Simulation summary

Task: estimate the transition-state theory on rev-vdW-DF2//r²SCAN+rVV10 result for the etch step (*O)3SiF + PF3(g) → (*O)2SiF2 + *OPF2 (PF3 breaking the Si-O back bond) on hydroxylated α-cristobalite SiO2(101) (4.9 OH/nm², single silanols) (computational cell spanning 1.63 nm² in the surface plane) (remark: r2SCAN+rVV10 missed its lab check on barriers).
Answer: log10 of the rate of crossing the barrier in s⁻¹ (from the gas at 1 Torr, per free site, 25 °C) -27.7, log10 of the rate of crossing the barrier in s⁻¹ (from the gas at 1 Torr, per free site, 250 °C) -15.4, log10 of the rate of crossing the barrier in s⁻¹ (from the gas at 1 Torr, per free site, 600 °C) -8.6, log10 of the rate constant of crossing the barrier in s⁻¹ (from the adsorbed state, 25 °C) -20.6, log10 of the rate constant of crossing the barrier in s⁻¹ (from the adsorbed state, 250 °C) -6.9 and log10 of the rate constant of crossing the barrier in s⁻¹ (from the adsorbed state, 600 °C) 0.5

Task: estimate the transition-state theory on HSE06-D3(BJ)//r²SCAN+rVV10 with a ωB97M-V cluster correction result for the reaction SiH3CH3(g) → SiH3* + CH3* (dissociative adsorption) at two bonded surface atoms (bare Ge and bare Ge) on otherwise H-covered Ge(110) (1.36 nm² cell) (remark: r2SCAN+rVV10 missed its lab check on barriers).
Answer: log10 of the rate of crossing the barrier in s⁻¹ (from the gas at 1 Torr, per free site, 300 °C) -10.2, log10 of the rate of crossing the barrier in s⁻¹ (from the gas at 1 Torr, per free site, 400 °C) -8.5, log10 of the rate of crossing the barrier in s⁻¹ (from the gas at 1 Torr, per free site, 500 °C) -7.2, log10 of the rate constant of crossing the barrier in s⁻¹ (from the adsorbed state, 300 °C) -3.6, log10 of the rate constant of crossing the barrier in s⁻¹ (from the adsorbed state, 400 °C) -1.4 and log10 of the rate constant of crossing the barrier in s⁻¹ (from the adsorbed state, 500 °C) 0.3

Task: estimate the transition-state theory on HSE06-D3(BJ)//r²SCAN+rVV10 with a CCSD(T) cluster correction result for the etch step (*Si)3SiCl + H2O(g) → (*Si)2SiCl(OH) + *SiH (H2O breaking the Si-Si back bond) on hydrogen-terminated silicon (111) with one Si-H bond per top-layer atom (computational cell spanning 1.15 nm² in the surface plane) (remark: r2SCAN+rVV10 missed its lab check on barriers).
Answer: log10 of the rate of crossing the barrier in s⁻¹ (from the gas at 1 Torr, per free site, 25 °C) -32.6, log10 of the rate of crossing the barrier in s⁻¹ (from the gas at 1 Torr, per free site, 250 °C) -17.6, log10 of the rate of crossing the barrier in s⁻¹ (from the gas at 1 Torr, per free site, 600 °C) -9.5 and log10 of the rate constant of crossing the barrier in s⁻¹ (from the adsorbed state, 25 °C) -26.1

Task: estimate the transition-state theory on HSE06-D3(BJ)//r²SCAN+rVV10 result for the reaction Si2H6(g) → SiH3* + SiH3* (dissociative adsorption) at the two atoms of one dimer (bare Si and bare Si) on otherwise H-covered Si0.5Ge0.5(001)-2×1, strained to the lattice of Si (−2.0%) (2.36 nm² cell) (remark: r2SCAN+rVV10 missed its lab check on barriers; a lower path may exist; one random arrangement of the alloy).
Answer: log10 of the rate of crossing the barrier in s⁻¹ (from the gas at 1 Torr, per free site, 400 °C) 1.2, log10 of the rate of crossing the barrier in s⁻¹ (from the gas at 1 Torr, per free site, 600 °C) 1.3, log10 of the rate of crossing the barrier in s⁻¹ (from the gas at 1 Torr, per free site, 800 °C) 1.4, log10 of the rate of crossing the barrier in s⁻¹ (from the gas at 1 Torr, per free site, 1000 °C) 1.5, log10 of the rate constant of crossing the barrier in s⁻¹ (from the adsorbed state, 400 °C) 7.6 and log10 of the rate constant of crossing the barrier in s⁻¹ (from the adsorbed state, 600 °C) 8.7

Q: What does transition-state theory on HSE06-D3(BJ)//r²SCAN+rVV10 give for the ligand transfer F* + BCl3 → Cl* + BFCl2, which hands Cl to a top Al atom (originally bonded to 3 O and 3 F) on fluorinated α-Al2O3(0001), with 15.3 F per nm² (1.37 nm² cell) (remark: r2SCAN+rVV10 missed its lab check on barriers; a surface atom is also pulled from its site)?
A: The log10 of the rate of crossing the barrier in s⁻¹ (from the gas at 1 Torr, per free site, 150 °C) is -27.2, the log10 of the rate of crossing the barrier in s⁻¹ (from the gas at 1 Torr, per free site, 250 °C) is -21.6, the log10 of the rate of crossing the barrier in s⁻¹ (from the gas at 1 Torr, per free site, 350 °C) is -17.8, the log10 of the rate constant of crossing the barrier in s⁻¹ (from the adsorbed state, 150 °C) is -20.6, the log10 of the rate constant of crossing the barrier in s⁻¹ (from the adsorbed state, 250 °C) is -14.3 and the log10 of the rate constant of crossing the barrier in s⁻¹ (from the adsorbed state, 350 °C) is -10.1.

Q: What does transition-state theory on rev-vdW-DF2//r²SCAN+rVV10 give for the reaction SiH3CH3(g) → SiH2CH3* + H* (dissociative adsorption; SiH2CH3 goes to the Ge atom and H to the Si atom) at the two atoms of one dimer (bare Si and bare Ge) on clean Si0.75Ge0.25(001)-(2×1) at the in-plane lattice constant of Si (−1.0% strain) (cell cross-section 2.36 nm² parallel to the surface) (remark: r2SCAN+rVV10 missed its lab check on barriers; one random arrangement of the alloy)?
A: The log10 of the rate of crossing the barrier in s⁻¹ (from the gas at 1 Torr, per free site, 400 °C) is 1.6, the log10 of the rate of crossing the barrier in s⁻¹ (from the gas at 1 Torr, per free site, 600 °C) is 1.8, the log10 of the rate of crossing the barrier in s⁻¹ (from the gas at 1 Torr, per free site, 800 °C) is 1.9, the log10 of the rate of crossing the barrier in s⁻¹ (from the gas at 1 Torr, per free site, 1000 °C) is 2.1, the log10 of the rate constant of crossing the barrier in s⁻¹ (from the adsorbed state, 400 °C) is 8.5 and the log10 of the rate constant of crossing the barrier in s⁻¹ (from the adsorbed state, 600 °C) is 9.4.

Q: What does transition-state theory on rev-vdW-DF2//r²SCAN+rVV10 give for the reaction PH3(g) → PH2* + H* (dissociative adsorption) at the two atoms of one dimer (bare Si and bare Si) on clean Si(001)-2×1, with one Ga atom in the nearest like top site that isn't bonded to the site (2.36 nm² cell) (remark: r2SCAN+rVV10 missed its lab check on barriers)?
A: The log10 of the rate of crossing the barrier in s⁻¹ (from the gas at 1 Torr, per free site, 400 °C) is 4.6, the log10 of the rate of crossing the barrier in s⁻¹ (from the gas at 1 Torr, per free site, 600 °C) is 4.1, the log10 of the rate of crossing the barrier in s⁻¹ (from the gas at 1 Torr, per free site, 800 °C) is 3.9 and the log10 of the rate of crossing the barrier in s⁻¹ (from the gas at 1 Torr, per free site, 1000 °C) is 3.7.

Q: What does transition-state theory on rev-vdW-DF2//r²SCAN+rVV10 give for the reaction SiCl2(g) + H* → SiHCl2* (insertion in a surface bond) at a surface Si atom on hydrogen-terminated Si(001)-2×1 surface with one phosphorus atom just beneath the reaction site (cell cross-section 2.36 nm² parallel to the surface) (remark: not checked against measurements; a barrierless path may exist; its electronic state is in doubt; other bonds change too)?
A: The log10 of the rate of crossing the barrier in s⁻¹ (from the gas at 1 Torr, per free site, 400 °C) is 3.6, the log10 of the rate of crossing the barrier in s⁻¹ (from the gas at 1 Torr, per free site, 600 °C) is 3.2, the log10 of the rate of crossing the barrier in s⁻¹ (from the gas at 1 Torr, per free site, 800 °C) is 3.0 and the log10 of the rate of crossing the barrier in s⁻¹ (from the gas at 1 Torr, per free site, 1000 °C) is 2.9.

Q: What does transition-state theory on r²SCAN+rVV10 give for the etch step CH2F2(g) → CH2F (on 1 Hf and 1 O) + F (on 1 Hf) (CH2F2 breaking its C-F bond) on bare amorphous HfO2 (1.19 nm² cell) (remark: not checked against measurements; one patch of a glass that a learned potential made)?
A: The log10 of the rate of crossing the barrier in s⁻¹ (from the gas at 1 Torr, per free site, 250 °C) is 3.7, the log10 of the rate of crossing the barrier in s⁻¹ (from the gas at 1 Torr, per free site, 600 °C) is 3.0, the log10 of the rate constant of crossing the barrier in s⁻¹ (from the adsorbed state, 25 °C) is 1.3, the log10 of the rate constant of crossing the barrier in s⁻¹ (from the adsorbed state, 250 °C) is 6.0 and the log10 of the rate constant of crossing the barrier in s⁻¹ (from the adsorbed state, 600 °C) is 8.5.

Task: estimate the transition-state theory on HSE06-D3(BJ)//r²SCAN+rVV10 result for the reaction N-W(NtBu)2(NMe2)* + NH3 → N-W(NtBu)2(NH2)* + HNMe2 (co-reactant's ligand exchange; following N-H* + W(NtBu)2(NMe2)2 → N-W(NtBu)2(NMe2)* + HNMe2; the grafted W is bonded to one NH of the surface) on β-Si3N4(0001), surface coverage 6.0 NH2 nm⁻² and 6.0 NH nm⁻² (cell cross-section 1.50 nm² parallel to the surface) (remark: r2SCAN+rVV10 missed its lab check on barriers).
Answer: log10 of the rate of crossing the barrier in s⁻¹ (from the gas at 1 Torr, per free site, 100 °C) -8.8, log10 of the rate of crossing the barrier in s⁻¹ (from the gas at 1 Torr, per free site, 200 °C) -6.7, log10 of the rate of crossing the barrier in s⁻¹ (from the gas at 1 Torr, per free site, 300 °C) -5.3, log10 of the rate of crossing the barrier in s⁻¹ (from the gas at 1 Torr, per free site, 400 °C) -4.4, log10 of the rate constant of crossing the barrier in s⁻¹ (from the adsorbed state, 100 °C) 0.4 and log10 of the rate constant of crossing the barrier in s⁻¹ (from the adsorbed state, 200 °C) 2.9

Q: What does transition-state theory on r²SCAN+rVV10 give for the reaction C2H2(g) → C2H2* (addition to dangling bonds; one C atom bonds to the bare site) at a bare Si atom at a step's edge on H-covered 4H-SiC(000-1) with bilayer steps, apart from the reacting sites (adjacent Si-H group, surface supercell of 2.62 nm²) (remark: this method missed its lab check on barriers; a lower path may exist)?
A: The log10 of the rate of crossing the barrier in s⁻¹ (from the gas at 1 Torr, per free site, 1100 °C) is 4.4, the log10 of the rate of crossing the barrier in s⁻¹ (from the gas at 1 Torr, per free site, 1350 °C) is 4.4 and the log10 of the rate of crossing the barrier in s⁻¹ (from the gas at 1 Torr, per free site, 1600 °C) is 4.4.

Task: estimate the transition-state theory on r²SCAN+rVV10 result for the reaction GeH4(g) → GeH3* + H* (dissociative adsorption; GeH3 goes to the P atom and H to the Ge atom) at the two atoms of one dimer (bare Ge and bare P) on clean Ge(001)-2×1 (2.56 nm² cell) (remark: this method missed its lab check on barriers).
Answer: log10 of the rate of crossing the barrier in s⁻¹ (from the gas at 1 Torr, per free site, 300 °C) 0.6, log10 of the rate of crossing the barrier in s⁻¹ (from the gas at 1 Torr, per free site, 400 °C) 0.9, log10 of the rate of crossing the barrier in s⁻¹ (from the gas at 1 Torr, per free site, 500 °C) 1.2, log10 of the rate constant of crossing the barrier in s⁻¹ (from the adsorbed state, 300 °C) 7.8, log10 of the rate constant of crossing the barrier in s⁻¹ (from the adsorbed state, 400 °C) 8.4 and log10 of the rate constant of crossing the barrier in s⁻¹ (from the adsorbed state, 500 °C) 8.9